{"formula": "CrITe", "sg": "R3m", "xc": "r2SCAN+rVV10", "crystallographic density D_x [g/cm³]": 5.73, "formation energy with respect to competing phases [meV per atom]": -3, "atomization energy per atom [eV atom⁻¹]": 3.11}
{"formula": "Ge2O7W", "sg": "P2_1/c", "xc": "r2SCAN+rVV10", "crystallographic density D_x [g/cm³]": 7.01, "formation energy with respect to competing phases [meV per atom]": 47, "atomization energy per atom [eV atom⁻¹]": 5.67}
{"formula": "Co12Mn2P7", "sg": "P-6", "xc": "r²SCAN", "crystallographic density D_x [g/cm³]": 7.41, "formation energy with respect to competing phases [meV per atom]": -2, "atomization energy per atom [eV atom⁻¹]": 4.65, "density of states at the Fermi level [per eV per atom]": 0.22}
{"formula": "B2Co3", "sg": "P-1", "xc": "r²SCAN", "crystallographic density D_x [g/cm³]": 8.00, "formation energy with respect to competing phases [meV per atom]": 35, "atomization energy per atom [eV atom⁻¹]": 5.51, "density of states at the Fermi level [per eV per atom]": 0.45}
{"formula": "CdCeH7Sc", "sg": "P-1", "xc": "r2SCAN+rVV10", "crystallographic density D_x [g/cm³]": 4.87, "formation energy with respect to competing phases [meV per atom]": 78, "atomization energy per atom [eV atom⁻¹]": 3.06, "density of states at the Fermi level [per eV per atom]": 0.10}
{"formula": "LaAlTiO5", "sg": "C2/c", "case": "no spin", "xc": "r²SCAN", "crystallographic density D_x [g/cm³]": 4.89, "atomization energy per atom [eV atom⁻¹]": 6.80}
{"formula": "O4Pd2Sc", "sg": "I4_1/a", "xc": "r²SCAN", "crystallographic density D_x [g/cm³]": 7.03, "formation energy with respect to competing phases [meV per atom]": 33, "atomization energy per atom [eV atom⁻¹]": 5.07, "density of states at the Fermi level [per eV per atom]": 0.15}
{"formula": "BIr4", "sg": "Cmcm", "xc": "r²SCAN", "crystallographic density D_x [g/cm³]": 20.20, "formation energy with respect to competing phases [meV per atom]": 194, "atomization energy per atom [eV atom⁻¹]": 6.86, "density of states at the Fermi level [per eV per atom]": 0.87}
{"formula": "TmTe", "sg": "I41md", "xc": "r²SCAN", "crystallographic density D_x [g/cm³]": 8.78, "formation energy with respect to competing phases [meV per atom]": 16, "density of states at the Fermi level [per eV per atom]": 0.34}
{"formula": "CuHfKS3", "sg": "Cmcm", "xc": "r²SCAN", "crystallographic density D_x [g/cm³]": 4.89, "formation energy with respect to competing phases [meV per atom]": -74, "atomization energy per atom [eV atom⁻¹]": 4.81}
{"formula": "Al5As16Ba6Fe6InLi12P2", "sg": "Pmm2", "xc": "r²SCAN", "crystallographic density D_x [g/cm³]": 4.65, "formation energy with respect to competing phases [meV per atom]": 16, "atomization energy per atom [eV atom⁻¹]": 3.59, "density of states at the Fermi level [per eV per atom]": 0.02}
{"formula": "Si2SnZr6", "sg": "P-6", "xc": "r²SCAN", "crystallographic density D_x [g/cm³]": 6.39, "formation energy with respect to competing phases [meV per atom]": 31, "atomization energy per atom [eV atom⁻¹]": 5.91, "density of states at the Fermi level [per eV per atom]": 0.41}
{"formula": "Ba2Cu2O10PtSrY2", "sg": "C2/m", "xc": "r2SCAN+U", "crystallographic density D_x [g/cm³]": 6.73, "formation energy with respect to competing phases [meV per atom]": -7}
{"formula": "CaRbS", "sg": "P4/nmm", "xc": "r²SCAN", "crystallographic density D_x [g/cm³]": 1.60, "formation energy with respect to competing phases [meV per atom]": 278, "atomization energy per atom [eV atom⁻¹]": 3.29, "density of states at the Fermi level [per eV per atom]": 0.45}
{"formula": "RhRu2O6", "sg": "Pnnm", "xc": "r²SCAN", "crystallographic density D_x [g/cm³]": 7.09, "formation energy with respect to competing phases [meV per atom]": 6, "atomization energy per atom [eV atom⁻¹]": 5.03, "density of states at the Fermi level [per eV per atom]": 0.35}
{"formula": "Ge3S5", "sg": "P2_1", "xc": "r2SCAN+rVV10", "crystallographic density D_x [g/cm³]": 3.33, "formation energy with respect to competing phases [meV per atom]": 70, "atomization energy per atom [eV atom⁻¹]": 3.75}
{"formula": "AsCaFeO5", "sg": "P2_12_12_1", "xc": "r2SCAN+U", "crystallographic density D_x [g/cm³]": 4.15, "formation energy with respect to competing phases [meV per atom]": 49}
{"formula": "NO7Ta2", "sg": "Pm", "xc": "r2SCAN+rVV10", "crystallographic density D_x [g/cm³]": 5.52, "formation energy with respect to competing phases [meV per atom]": 201, "atomization energy per atom [eV atom⁻¹]": 6.20}
{"formula": "AuCuSe", "sg": "Cmme", "xc": "r2SCAN+rVV10", "crystallographic density D_x [g/cm³]": 9.63, "formation energy with respect to competing phases [meV per atom]": 153, "atomization energy per atom [eV atom⁻¹]": 3.52, "density of states at the Fermi level [per eV per atom]": 0.08}
{"formula": "Pb3Se4", "sg": "C2/m", "xc": "r2SCAN+rVV10", "crystallographic density D_x [g/cm³]": 7.58, "formation energy with respect to competing phases [meV per atom]": 81, "atomization energy per atom [eV atom⁻¹]": 3.37, "density of states at the Fermi level [per eV per atom]": 0.02}
{"formula": "GaSe", "sg": "Pmn2_1", "xc": "vdW-DF-cx", "crystallographic density D_x [g/cm³]": 5.09, "formation energy with respect to competing phases [meV per atom]": 56, "experiment": "GaSe (hexagonal, layered): density = 5.03 g/cm³"}
{"formula": "Mg2O5Ta2", "sg": "P-1", "xc": "r²SCAN", "crystallographic density D_x [g/cm³]": 8.10, "formation energy with respect to competing phases [meV per atom]": 90, "atomization energy per atom [eV atom⁻¹]": 6.47, "density of states at the Fermi level [per eV per atom]": 0.22}
{"formula": "O9Ru3Sr", "sg": "P-3m1", "xc": "r²SCAN", "crystallographic density D_x [g/cm³]": 4.79, "formation energy with respect to competing phases [meV per atom]": 68, "atomization energy per atom [eV atom⁻¹]": 4.92, "density of states at the Fermi level [per eV per atom]": 0.39}
{"formula": "Al2Te2S", "sg": "P61", "xc": "r2SCAN+rVV10", "crystallographic density D_x [g/cm³]": 3.91, "formation energy with respect to competing phases [meV per atom]": 58, "atomization energy per atom [eV atom⁻¹]": 3.83}
{"formula": "Sc3InSe4", "sg": "P4/mmm", "xc": "r2SCAN+rVV10", "crystallographic density D_x [g/cm³]": 4.61, "formation energy with respect to competing phases [meV per atom]": 328, "atomization energy per atom [eV atom⁻¹]": 4.67, "density of states at the Fermi level [per eV per atom]": 0.34}
{"formula": "CuHfF2", "sg": "P4/mmm", "xc": "r²SCAN", "crystallographic density D_x [g/cm³]": 7.74, "formation energy with respect to competing phases [meV per atom]": 415, "atomization energy per atom [eV atom⁻¹]": 5.20, "density of states at the Fermi level [per eV per atom]": 0.15}
{"formula": "La3NbS5", "sg": "P4/mmm", "xc": "r2SCAN+rVV10", "crystallographic density D_x [g/cm³]": 5.06, "formation energy with respect to competing phases [meV per atom]": 341, "atomization energy per atom [eV atom⁻¹]": 5.79, "density of states at the Fermi level [per eV per atom]": 0.48}
{"formula": "YMgAuO3", "sg": "Cm", "xc": "r²SCAN", "crystallographic density D_x [g/cm³]": 7.27, "formation energy with respect to competing phases [meV per atom]": 124, "atomization energy per atom [eV atom⁻¹]": 5.50}
{"formula": "In2O3", "sg": "C2/m", "case": "non-spin-polarized", "xc": "r²SCAN", "crystallographic density D_x [g/cm³]": 6.99, "atomization energy per atom [eV atom⁻¹]": 4.43, "experiment": "In2O3 (D5_3, Ia-3): density = 7.179 g/cm³; In2O3 (Ia-3): cohesive energy = 4.46 eV per atom (heats of formation)"}
{"formula": "NiSbSi2", "sg": "P4/nmm", "xc": "r2SCAN+rVV10", "crystallographic density D_x [g/cm³]": 5.95, "formation energy with respect to competing phases [meV per atom]": 325, "atomization energy per atom [eV atom⁻¹]": 4.28, "density of states at the Fermi level [per eV per atom]": 0.39}
{"formula": "Co2Sb2Se5", "sg": "P2_1/m", "xc": "r2SCAN+rVV10", "crystallographic density D_x [g/cm³]": 6.30, "formation energy with respect to competing phases [meV per atom]": 150, "density of states at the Fermi level [per eV per atom]": 0.26}
{"formula": "CoCu2Se3", "sg": "Cc", "xc": "HSE06+D3", "crystallographic density D_x [g/cm³]": 5.83}